First-principles data

At the LAK on r2SCAN geometries level, an O atom (neighbours Ga at 1.82 Å (which has 4 O), In at 2.11 Å (5 O), In at 2.27 Å (6 O); 2.36 Å from the defect) at interstitial H (charge -1; as H on metal; nearest metals In at 2.0 Å, Ga at 2.1 Å, In at 2.2 Å, Ga at 2.6 Å and Ga at 3.0 Å) in amorphous multicomponent oxide with In, Ga and Zn cations in a mole ratio of 2:2:1 (remark: such values missed their lab check; a learned potential made the glass; usually not the lowest form at this charge) shows a ¹⁷O quadrupolar coupling constant C_Q of -4.79 MHz and an electric field gradient asymmetry parameter of 0.85.

According to RPBE on rescaled rev-vdW-DF2 geometries, the F_Ti defect 0.2 Å beneath the Si/Ti-terminated (0001) surface of Ti5Si3 (off-site relaxation of F) (remark: the same calculation in rev-vdW-DF2 missed its lab check on pure metals) has an energy to replace one titanium atom with fluorine, referred to gaseous HF less half a molecule of H2 and to solid titanium of -0.27 eV and an impurity segregation energy, E(this site) − E(same site type 5.1 Å deep) of -2.22 eV.

According to RPBE//r2SCAN+rVV10, the etch step (*O)SiF3 + HF(g) → *OH + SiF4(g) (HF breaking the last Si-O back bond; once the site has reacted with 1 HF) on amorphous SiO2 with 4.1 OH per nm² (at a site where one Si atom starts bonded to F at 1.56, F at 1.57, F at 1.57, O at 1.59 Å, 1.45 nm² cell) (remark: not checked against measurements; one patch of a glass that a learned potential made; one site of one small amorphous model; the surface is metastable, as it has a lower form) has a binding energy of the reactant on the surface before reaction (negative if bound) of -0.39 eV, an overall reaction energy, separated reactants to separated products of -0.47 eV, a reaction energy ΔE = E(separated products) − E(separated reactants), best site found of -0.53 eV, a ΔE_rxn (separated reactants → adsorbed products, before desorption) of -0.05 eV and a ΔE_des of the gaseous product of -0.41 eV.

At the B3LYP-D4/C-PCM level, the aqueous-phase oxidation of the germanium–silicon bond in Ge(SiH3)(OH)2-SiH3 (a model cluster for SiGe) using H2O2 as the oxidant along with HCl (3 additional explicit water molecules, 1 M preassociated etchant, stepwise oxidation) (remark: this method missed its lab check; ωB97M-V's barriers for Ge and SiGe are far above those from measured etch rates) shows a Gibbs free energy at 25 °C of the upper point relative to the lower point (points taken from the ωB97M-V barrier) of 69.9 kJ mol⁻¹.

According to RPBE ΔSCF on r2SCAN+rVV10 geometries, a surface Ti atom (bonded to 5 N, and to Cl of the adsorbate; 0.1 Å above the adsorbate-free surface's top heavy atom; one of 2 alike) beside the adsorbed product of the step HfCl3* → HfCl2* + Cl* (earlier: HfCl4 dissociates at its bond to Cl) on clean TiN(100) (surface coverage 0.86 nm⁻²) (remark: its lab check passed, but had no case like this; its calibration, in a metal, may not carry over; the product may have lower forms) has a Ti 2p3/2 core-level binding energy (CLBE, Fermi-level reference, aligned to one measured peak) of 455.24 eV.

According to r2SCAN-D4//ωB97X-D3(BJ), the gas-phase ion-pair formation e⁻ + Zr(SiH3)(OMe)3 → Zr(SiH3)(OMe)2⁺ + OCH3⁻ + e⁻ (remark: not checked against measurements) has a 0 K thermochemical threshold energy of 9.60 eV.

At the optB86b-vdW on r2SCAN geometries level, Mn_i migration in tantalum disilicide (P6222) shows a magnetic moment of Mn at the transition state of 0.0 μ_B.

According to r2SCAN+rVV10//rev-vdW-DF2, AlH(CH3)Cl(a) → Al(CH3)Cl(a) + H(a) on the Al-terminated (110) face of Al3Ti (remark: the same calculation in rev-vdW-DF2 missed its lab check) has a forward barrier Ea,fwd, referenced to the adsorbed reactant of 0.40 eV and an Ea,app (from the gas-phase reactant) of -1.57 eV.

According to GGA-PBEsol, HfO2 in the tetragonal P42/nmc phase with 12.5% lutetium and 12.5% niobium substitution on the cation sublattice (stress-free, Hf24Lu4Nb4O64 SQS supercell, one configuration) (remark: the same calculation in r2SCAN+rVV10 missed its lab check) has a direction-averaged clamped-strain static permittivity of 42.1, a minimum principal value of the static relative permittivity tensor at fixed strain of 22.6, a second-largest principal static permittivity at constant strain of 46.7 and a maximum principal value of the clamped static dielectric tensor (constant strain) of 57.2.

At the HISS level, interstitial O2 in a-InGaZnO with In:Ga:Zn = 3:2:1 (cavity-adjacent site, triplet η¹-O2 on Zn when q = 0, r(Zn–O) = 2.36 Å, terminal O not metal-coordinated, EC − EF = 0, relative to O2(g)) (remark: a learned potential made the glass; not checked against measurements, and a related check on crystals missed; without dispersion; one site in one model) shows an E_f (q = 0) of 1.16 eV, an E_f (q = -1) of 0.03 eV and an E_f (q = -2) of -0.93 eV.

At the optB88-vdW//rev-vdW-DF2 level, Ru(cymene)(chd) adsorbed on Ru(0001) (chd: 1,3-cyclohexadiene, cymene: p-cymene) (remark: the same calculation in rev-vdW-DF2 missed its lab check on binding energies) shows a free energy of adsorption with harmonic vibrational contributions at 200 °C and 10 Pa of -0.41 eV, a free energy of adsorption with harmonic vibrational contributions at 300 °C and 10 Pa of -0.11 eV and a free energy of adsorption with harmonic vibrational contributions at 400 °C and 10 Pa of 0.18 eV.

According to GGA-PBEsol, vacancy-compensated Ba-doped Pca2₁ HfO2, Ba on 3.12% of cation sites and vacancies on 1.56% of O sites (single-domain (001) epitaxial film at -2% in-plane biaxial strain, single Hf31BaO63 SQS, 1 ∥ long axis, 3 ∥ polarization defined relative to the fluorite phase) (remark: not checked against measurements) has an elastic modulus C11 of 432 GPa, an elastic modulus C22 of 367 GPa, an elastic modulus C33 of 391 GPa, an elastic modulus C23 of 137 GPa, an elastic modulus C13 of 136 GPa and an elastic modulus C12 of 184 GPa.

At the HSE06+rVV10 on r2SCAN+rVV10 geometries level, one Ag atom on suspended single-layer 1H-WSe2 containing one W vacancy (remark: not checked against measurements; leaving the opening costs more) shows a crossing barrier from the upper face to the lower face, with the landed adatom as initial state of 0.06 eV and a permeation barrier through the sheet from the lower side, relative to the adsorption site where the atom lands of 0.06 eV.

According to rev-vdW-DF2, *TaF5 + *AlI3 → *AlFI3 + *TaF4 on Al-terminated Al3Ta(110) (remark: this method puts whole depositions too far uphill; an adsorbate has partly split) has an energy of reaction with all species adsorbed separately of 0.29 eV.

According to ωB97M(2)//PBE0-D3(BJ), the gas-phase reaction [AlCl2(OiPr)]2 → 2 AlCl2(OiPr) (remark: not checked against measurements) has an enthalpy of dissociation at 298 K of 305.5 kJ mol⁻¹.

At the ωB97M(2)//PBE0-D3(BJ) level, the gas-phase reaction Rh(C2H4)2Cp → Rh(C2H4)2 + Cp (remark: not checked against measurements; far from the other functionals) shows a ΔHr(T = 298 K) of 386.3 kJ mol⁻¹.

At the RPBE//rev-vdW-DF2 level, the elementary step *BOC(CH3)(CHC(CH3)(O)) → *acac + *B over Rh(211) (acac: acetylacetonate) (remark: not checked against measurements) shows an energy of reaction with all species adsorbed separately of 0.03 eV.

According to RPBE ΔSCF on r2SCAN+rVV10 geometries, a Ga atom (in C4H10Ga; bonded to 2 C, and to 3 Co of the surface) of reacted GaEt3 (split into C4H10Ga (on Co) and C2H5 (on Co)) on bare (0001)-oriented cobalt surface (surface coverage 1.19 nm⁻²) (remark: not checked against measurements; other products may be lower) has a core-level Ga 2p3/2 binding-energy shift (relative to Ga bonded to 3 C in gaseous GaEt3, after adding the adsorbate-free surface's work function) of -1.82 eV.

According to HSE06 on r2SCAN geometries, a Ga atom (neighbours O at 1.82, 1.89, 1.90, 2.04 and 2.16 Å; nearest metal Ga at 3.03 Å; 2.69 Å from the defect) at interstitial H (charge +1; as a hydroxyl; nearest metals Ga at 2.4 Å, Ga at 2.5 Å, Ga at 2.7 Å, Ga at 3.1 Å and Ga at 3.3 Å) in Ga2O3 with an amorphous structure (remark: such values missed their lab check; a learned potential made the glass; includes a lasting rearrangement of the glass) has a C_Q(⁷¹Ga) of 22.3 MHz and an electric field gradient asymmetry parameter of 0.29.

According to r2SCAN+rVV10, the etch step (*Si)SiF3 + HF(g) → *SiH + SiF4(g) (HF breaking the last Si-Si back bond; once the site has reacted with 2 F2; Ge in place of one of the site's Si neighbours) on Si(100)-(2×1) surface with every surface dimer terminated by one F per atom (1.18 nm² slab cell) (remark: this method missed its lab check on barriers) has an intrinsic activation energy (relative to the adsorbed reactant) of 1.36 eV, a transition-state energy vs. reactants at infinite separation of 1.04 eV, an ETS − E_products(ads) of 2.81 eV and a max_(i<j) (Ej − Ei) along the reaction path, including desorption of 1.36 eV.

At the HSE06 level, In on Ge's site in free-standing monolayer GeSe (puckered) (remark: such values missed their lab check) shows a transition level ε(0/+1) measured from the VBM of 0.46 eV, a transition level ε(0/+1) measured down from the CBM of 1.45 eV, a defect level ε(+1/0) with respect to the vacuum level of -4.65 eV, a transition level ε(-1/0) measured from the VBM of 0.84 eV, a transition level ε(-1/0) measured down from the CBM of 1.06 eV and a defect level ε(0/-1) with respect to the vacuum level of -4.27 eV.

At the CCSD(T)//ωB97X-D3(BJ) level, the gas-phase ion-pair formation e⁻ + SnH3Ph → SnH3⁻ + Ph⁺ + e⁻ (remark: not checked against measurements) shows a 0 K thermochemical threshold energy of 9.71 eV.

According to ωB97M-V//PBE0-D3(BJ), the gas-phase reaction TeMeF → TeMe + F (remark: spin-orbit coupling is treated only roughly) has a reaction enthalpy for bond cleavage at 298 K of 346.6 kJ mol⁻¹, a Gibbs free energy of reaction at 298 K and 1 bar of 312 kJ mol⁻¹, a Gibbs free energy of reaction at 500 K and 1 bar of 287 kJ mol⁻¹ and a Gibbs free energy of reaction at 700 K and 1 bar of 262 kJ mol⁻¹.

At the RPBE on r2SCAN geometries level, Zn on Cu's site in CuAl2 (I4/mcm) (rich limits set by the pure elements or spontaneous vacancies, ignoring other compounds) (remark: not checked against measurements) shows a defect formation energy of dissolved Zn, Cu-rich chemical potentials, bulk Zn reference of 0.56 eV and a defect formation energy of dissolved Zn, Al-rich chemical potentials, bulk Zn reference of 0.11 eV.